According to PW91, the (010) face of CoB [Pnma] (slab thickness = 9.1 Å) (remark: doubtful) has a density of states within about 0.2 eV of the Fermi level of 0.277 states/eV per atom.
According to r2SCAN, CSi3 [P3m1] has a density of states within about 0.2 eV of the Fermi level of 0.180 states/eV per atom and a mean Fermi velocity of 4.692 10⁵ m/s.
According to PBEsol, AgCuAl2 [P-6m2] has a density of states within about 0.2 eV of the Fermi level of 0.253 states/eV per atom, a mean Fermi velocity of 8.490 10⁵ m/s, a shear modulus (Hill average) of 42.24 GPa, a Young's modulus (Hill average) of 112.9 GPa, an elastic constant C11 of 165.3 GPa and an elastic constant C12 of 88.85 GPa.
At the PBEsol level, the (001) surface of rock-salt TiN [Fm-3m] (8.5 Å film) shows a density of states within about 0.2 eV of the Fermi level of 0.523 states/eV per atom.
At the PBEsol level, CuRu3 [Pm-3m] shows a density of states within about 0.2 eV of the Fermi level of 1.467 states/eV per atom, a mean Fermi velocity of 3.174 10⁵ m/s, a spin polarisation near the Fermi level of 10.93 % and a largest spin moment on one atom of 0.418 μB.
At the LDA level, ZrTa2C3 [I4/mmm] shows a density of states within about 0.2 eV of the Fermi level of 0.297 states/eV per atom.
According to r2SCAN, a film, in (111) orientation, of Au (≈12 Å thick, Au → Ag substitution at the outermost Au sites) has a density of states within about 0.2 eV of the Fermi level of 0.270 states/eV per atom.
At the LDA level, the (0001) face of rhombohedral Sb [R-3m] (slab thickness = 14.7 Å) (remark: doubtful) shows a density of states within about 0.2 eV of the Fermi level of 0.125 states/eV per atom.
According to LDA, the (001) face of B27 TiSi (slab thickness = 10.0 Å) has a density of states within about 0.2 eV of the Fermi level of 0.814 states/eV per atom.
According to PW91, the (0001) face of Pt2Si3 [P63/mmc] (slab thickness = 18.0 Å) has a density of states within about 0.2 eV of the Fermi level of 0.318 states/eV per atom.
According to rSCAN, the (100) face of LiFeP [P4/nmm] (slab thickness = 3.6 Å) (remark: doubtful) has a density of states within about 0.2 eV of the Fermi level of 0.766 states/eV per atom.
According to LDA, the (110) face of TiW2 [C2/m] (slab thickness = 7.8 Å) has a density of states within about 0.2 eV of the Fermi level of 1.125 states/eV per atom.